Ga2AlP3 [Imm2], (100) surface, 3.9 Å film by HSE06@PBE -> E_vac − E_VBM 6.22 eV
Cs2Zn2Cl3Br3 [P-6m2] by PET-OMAD-S (machine-learned potential) -> formation enthalpy -1.46 eV atom⁻¹
Ge2SiC [P3m1], Al substituting for Si (next to 4 C), 1 in 8 by DFT (PBEsol) -> unit cell dimension a 3.498 Å, c-axis lattice parameter 12.08 Å, mean distance between the dopant and its 4 nearest neighbours 2.135 Å, per-atom volume change ΔV/V_0 0.074 %
rhombohedral Ba₂PCl [R-3m], O(Cl), 14.3% O substitution by DFT (PBEsol) -> net spin magnetisation per cell 1 Bohr magnetons, highest spin moment of any atom 0.057 Bohr magnetons
monoclinic MgIn₂(0 1 0) slab [C2/m], d_slab = 4.3 Å by DFT (PBEsol) -> calculated energy band gap 0.00 eV
vacancy-ordered double perovskite cesium tin(IV) iodide(1 1 1) slab, d_slab = 13.3 Å by PBEsol+D3(BJ) (remark: doubtful: it includes the strain energy of another functional's geometry) -> surface energy σ 0.20 J/m^2
trigonal BaGa₂Au₃ [P-3m1] by DFT (r2SCAN) -> average volume per atom 22.4 Å3/atom
rhombohedral Sc₂InAlN₄ [R-3m] by PET-OMat-S (machine-learned potential) -> formation enthalpy -1.14 eV atom⁻¹
rhombohedral BiSbTe₃ [R3m], 2D sheet, 3 layers thick by optB86b-vdW (remark: doubtful) -> E_vac − E_VBM 4.85 eV
cubic KNaSbNbO₆ [F-43m], Na(Nb) (q = 0), 40-atom supercell, elemental reference states by SCAN (remark: doubtful: it includes the strain energy of another functional's geometry) -> defect formation enthalpy ΔH_f 13.36 eV
monoclinic ZrO2 [P21/c], (001) surface, 5.2 Å film by RPBE (remark: doubtful: it includes the strain energy of another functional's geometry) -> surface energy σ 0.88 J/m^2 [expt.: ZrO2 (monoclinic, P21/c): mean surface energy 1.9 J/m² (surface enthalpy, derived from calorimetric data)]
tetragonal Ba₂ZrSnO₆ [P4/mmm], Vac(O) (q = 0) (next to 2 Sn), 30-atom supercell, elemental reference states by DFT (PBEsol) -> defect formation enthalpy ΔH_f 4.51 eV
hcp Ru [P63/mmc], (0001) surface, 6.4 Å film by PET-MAD-S 1.6 (machine-learned potential) -> surface energy σ 2.83 J/m^2
wurtzite magnesium telluride(10-10) slab [P6₃mc], d_slab = 8.0 Å by HSE06@PBE -> calculated energy band gap 3.24 eV [expt.: bulk MgTe (β, wurtzite, P63mc): band gap 3.49 eV (direct)]
trigonal InGaSb₂(11-20) slab [P3m1], d_slab = 4.5 Å by PBEsol+D3 -> E_vac − E_VBM 4.99 eV
tetragonal Mg₃Zn₂O₅ [I4/mmm] by rigid-ion Morse (force field) -> average volume per atom 9.3 Å3/atom
α-quartz silica(0001) slab, d_slab = 7.4 Å by DFT (PBEsol) -> CBM depth below vacuum 4.84 eV [expt.: SiO2 (phase not stated): electron affinity 0.9 eV]
orthorhombic BaH₂ (barium hydride) [Pnma], (0 0 1) facet, d_slab = 15.5 Å by HSEsol -> CBM depth below vacuum 0.88 eV
cubic dititanium carbide, Cᵢ (q = 0), C-rich environment, 24 atoms per supercell by DFT (PBEsol) -> defect formation enthalpy ΔH_f -1.92 eV
orthorhombic MoCr₂Ge₆(0 0 1) slab [C222], d_slab = 6.7 Å by DFT (PBE) (remark: doubtful) -> E_vac − E_F 4.45 eV
alpha-lithium nitride(10-10) slab, d_slab = 18.8 Å by DFT (PBEsol) -> nearest-neighbor distance averaged over all atoms 2.005 Å, shortest nearest-neighbor distance 1.925 Å
rock-salt barium telluride(1 1 0) slab [Fm-3m], d_slab = 22.6 Å by DFT (PBEsol) -> E_vac − E_VBM 4.00 eV [expt.: BaTe (cubic, Fm-3m): ionisation energy 4.8 eV (298 K, photoelectric threshold)]
tetragonal Al₃As₂Sb [I-4m2], Vac(Al) (q = 0) (next to 4 As), 54-atom supercell by hybrid DFT (HSE06) -> calculated occupied-unoccupied gap 0.362 eV
orthorhombic Hf₃ZrO₈ [Immm] by DFT (PBE) -> lowest ω_opt(Γ) (< 0 if imaginary) 69.33 1/cm, orientationally averaged electronic relative permittivity ε_r,∞ 4.756, n_avg (long-wavelength limit, mean over directions) 2.181